1. Sc2Ti2BiSb (I4mm), neutral Sc-on-Bi antisite, 30-atom cell: HSE12s density of states within about 0.4 eV of the Fermi energy 0.869 states/eV per atom
2. copper(II) niobate (CuNb$_2$O$_6$) (P$\bar{1}$, triclinic), (100) facet, 10.9 Å thick film: r²SCAN (remark: not the ground state) net spin moment 0.11 μB per atom
3. calcium manganese iodide (Ca$_2$MnI$_6$), 2D sheet: HLE16 largest local spin magnetic moment μ$_{spin}$ 4.619 μB
4. niobium rhodium indium antimonide (Nb$_2$Rh$_2$InSb) (I$\bar{4}$2d, tetragonal): PBEsol (remark: doubtful: the gap is so narrow that the bands may be inverted) m$_e$* 0.20 m_e
5. Sn-Hg-Bi compound Sn$_2$HgBi$_2$ (P$\bar{1}$, triclinic), (001) facet, 11.5 Å thick film: LDA computed bandgap 0.00 eV
6. cadmium tin tungsten oxide (Cd$_3$Sn$_3$WO$_{12}$) (R3, rhombohedral), neutral Cd vacancy defect, supercell size: 38 atoms, reference: pure elements: r²SCAN E$_f$ 5.57 eV
7. GeBi$_2$Te$_4$ (R$\bar{3}$m, rhombohedral), substitutional Ti impurity at the Bi site, 1 in every 8 substituted: TASK total spin magnetic moment of the cell 1 μB, largest local spin magnetic moment μ$_{spin}$ 0.974 μB
8. CmPd3 (Pm-3m), neutral Pd-on-Cm antisite, 32-atom cell: AM05 spin polarization near the Fermi level 0.91 %, total spin magnetic moment of the cell 7.495 μB, largest local spin magnetic moment μ$_{spin}$ 6.678 μB